TiMoPtAl3 (space group Amm2) was studied in r2SCAN meta-GGA, where its mass density equals 7.731 g/cm3, its average nearest-neighbour interatomic distance equals 2.628 angstrom, its unit-cell edge length a equals 4.190 angstrom, its cell parameter along the b axis equals 3.617 angstrom, its lattice constant c equals 11.90 angstrom and its average of the 12 shortest interatomic distances from the Mo site equals 2.795 angstrom.
Ba₄ZnO₅ (space group I4) was studied in HSE06+BSE, where its index of refraction n at a wavelength of 589 nm accounting for electron-hole attraction equals 2.111.
Mg5PdIn (space group P4/mmm) was studied in DFT (PBEsol), where its density of states N(E) averaged over approximately EF ± 0.2 eV equals 0.337 states/eV per atom.
Zr4Ti3VAs4 (space group C2/m) was studied in DFT (PBEsol), where its volume per atom equals 16.9 Å³/atom.
WZnAl₂ (space group I-4m2) (under biaxial strain of -1% in the (001) plane) was studied in r2SCAN meta-GGA, where its lowest optical phonon frequency at Γ (imaginary shown as negative) equals 136.7 1/cm.
SbScO₃ (space group R3m) was studied in DFT (PBEsol), where its volume per atom equals 14.5 Å³/atom.
GaAl3SbAs3 (space group R3m) (-1.2% uniaxial strain along [1-100]) was studied in PET-OMAD-S (machine-learned potential), where its strain energy Es equals 0.929 meV per atom and its longitudinal stress in uniaxial tension (+) or compression (−) equals -1.034 GPa.
CsRbGeBr₂Cl₂ (space group I4mm) was studied in HSE06 hybrid DFT, where its ΔEf equals -1.48 eV atom⁻¹.
Within DFT-LDA, Cd₃PbSn₂Se₄Te₂ (space group C2) (remark: doubtful: it includes the strain energy of another functional's geometry) is found to have a mixing enthalpy with respect to Immm Pb₂SnSe₂Te and Immm Cd₂SnSe₂Te of 11.01 meV per atom.
Within PET-OMat-S (machine-learned potential), WPt₂Ni (space group I4/mmm) is found to have a shear modulus (VRH average) of 96.47 GPa, a VRH Young's modulus of 257.6 GPa, an elastic stiffness coefficient c11 of 330.0 GPa, an elastic stiffness coefficient c12 of 239.1 GPa, an elastic stiffness coefficient c13 of 212.9 GPa and an elastic stiffness coefficient c33 of 358.2 GPa.
Within B1WC, ordered MgS₀.₂Se₀.₈ (space group Immm) (+1.2% [010] uniaxial strain) is found to have a theoretical energy band gap of 2.76 eV.
Within v2-sregTM, BaCuAlSi2 (space group I-4m2) is found to have a density of states N(E) averaged over approximately EF ± 0.2 eV of 0.240 states/eV per atom.
Within SCAN, LaPd2Al (space group P63/mmc) is found to have a density of states N(E) averaged over approximately EF ± 0.2 eV of 0.508 states/eV per atom.
Within r2SCAN meta-GGA, Sr₅Mg (space group P-62m) (cell parameters taken from Ca₅Mg) is found to have a theoretical energy band gap of 0.00 eV.
BiInF₆ (space group R-3) was studied in r2SCAN meta-GGA, where its CBM effective mass equals 0.67 mₑ.
Within DFT (PBEsol), Cs₆OTe₂ (space group P-3m1) is found to have a CBM effective mass of 0.30 mₑ.
WNi₆Zn (space group P4/mmm) (under biaxial strain of +1% in the (001) plane) was studied in PET-OMat-S (machine-learned potential) (remark: without LO-TO splitting), where its ω_max(Γ) equals 273 1/cm.
Within HSE06 hybrid DFT, ThCr2Si2-type BaRu2As2 (space group I4/mmm) (remark: doubtful: it includes the strain energy of another functional's geometry) is found to have a ΔEf of -0.86 eV atom⁻¹.
KNa₃C₄N₄ (space group Fmm2) was studied in r2SCAN meta-GGA, where its ΔEf equals -0.34 eV atom⁻¹.
Within HSE06 hybrid DFT, Ag4SnSb (space group C2/m) is found to have a ΔEf of 0.02 eV atom⁻¹.
Experimentally, unstrained BN (hexagonal, P63/mmc) has a band gap of 6.4 eV (approximate). Within GW (G0W0 from HSE06), h-boron nitride (space group P6₃/mmc) (uniaxially strained by +3.6% along [1-100], zero transverse strain) is found to have a theoretical energy band gap of 6.15 eV.
Within DFT (PBEsol), NaLiHgSiSe₄ (space group I-4) (remark: doubtful) is found to have a mean electronic dielectric constant ε∞ of 6.507 and a direction-averaged n(0) of 2.551.
normal spinel magnesium aluminum oxide (+1.2% [111] uniaxial strain) was studied in rigid-ion Morse (force field), where its strain energy Es equals 1.284 meV per atom and its longitudinal stress in uniaxial tension (+) or compression (−) equals 3.672 GPa.
W₄Rh (space group R-3m) was studied in DFT (PBEsol), where its density of states N(E) averaged over approximately EF ± 0.2 eV equals 1.135 states/eV per atom, its shear modulus (VRH average) equals 109.1 GPa, its VRH Young's modulus equals 292.5 GPa, its elastic stiffness coefficient c11 equals 471.1 GPa, its elastic stiffness coefficient c12 equals 265.4 GPa and its elastic stiffness coefficient c13 equals 183.5 GPa.
Within r2SCAN meta-GGA, HgGe₂ZnTe₄ (space group C2/m) is found to have a mass density of 7.321 g/cm3, an average nearest-neighbour interatomic distance of 2.911 angstrom, a unit-cell edge length a of 13.85 angstrom, a cell parameter along the b axis of 4.174 angstrom, a lattice constant c of 7.368 angstrom and a β angle of the conventional unit cell of 101.0 °.
Within r²SCAN+rVV10, GaAl₃N₃P (space group P3m1) is found to have a lowest optical phonon frequency at Γ (imaginary shown as negative) of 51.91 1/cm.
Within vdW-DF3-opt1, LaRh₂B₂O (space group I4/mmm) (+1.5% [110]/[001] shear strain) is found to have a density of states N(E) averaged over approximately EF ± 0.2 eV of 0.354 states/eV per atom, a strain energy Es of 0.819 meV per atom and a τ of 1.395 GPa.
AgCuHgSiS₄ (space group I-4) was studied in HSE06 hybrid DFT, where its theoretical energy band gap equals 1.56 eV.
Within r2SCAN meta-GGA, Hg5S2Te3 (space group Imm2) (remark: without LO-TO splitting) is found to have an ω_max(Γ) of 240 1/cm.
Li₂AgF₃ (space group Immm) was studied in r2SCAN meta-GGA, where its harmonic mean of the directional hole effective masses equals 1.536 mₑ.
MgGa₂SiN₄ (space group I-42m) was studied in DD-r²SCANH, where its theoretical smallest valence-to-conduction band gap at the same k-point equals 5.104 eV.
Within DFT (PBEsol), YSc₅WO₁₂ (space group P1) (under biaxial strain of -1% in the (001) plane) (remark: without LO-TO splitting) is found to have an ω_max(Γ) of 826 1/cm.